Simulation summary

r²SCAN+U+rVV10 predicts that trigonal Rb3AgMn2Br9 (P-3m1) has a silver electric field gradient (Vzz) of -0.07 ×10²¹ V/m², an Ag-site field-gradient asymmetry parameter of 0.00, a manganese electric field gradient (Vzz) of 0.09 ×10²¹ V/m², a Mn-site field-gradient asymmetry parameter of 0.00, a Mn NQCC (absolute value) of 0.757 MHz and a highest-frequency Mn NQR line of 0.227 MHz.
r2SCAN gives YAg7Ga5 (Imm2) an yttrium electric field gradient (Vzz) of 0.73 ×10²¹ V/m² and an Y-site field-gradient asymmetry parameter of 0.08.
r²SCAN+rVV10 predicts that monoclinic titanium monoselenide (P2_1/m) has a titanium electric field gradient (Vzz) of 0.94 ×10²¹ V/m², a Ti-site field-gradient asymmetry parameter of 0.04, a Ti NQCC (absolute value) of 5.62 MHz, a highest-frequency Ti NQR line of 1.20 MHz, a selenium electric field gradient (Vzz) of 6.42 ×10²¹ V/m² and a Se-site field-gradient asymmetry parameter of 0.01.
r2SCAN gives cubic Y12Co6Cu (Im-3) an yttrium electric field gradient (Vzz) of -4.75 ×10²¹ V/m², an Y-site field-gradient asymmetry parameter of 0.18, a cobalt electric field gradient (Vzz) of 5.30 ×10²¹ V/m², a Co-site field-gradient asymmetry parameter of 0.78, a Co NQCC (absolute value) of 53.8 MHz and a highest-frequency Co NQR line of 10.8 MHz.